Formula	Case	Theory	Average electron effective mass [mₑ]
n = 2 Ruddlesden–Popper Sr3Ti2O7	+2% biaxial (001) strain at constant perpendicular cell length	DFT (PBE)	0.66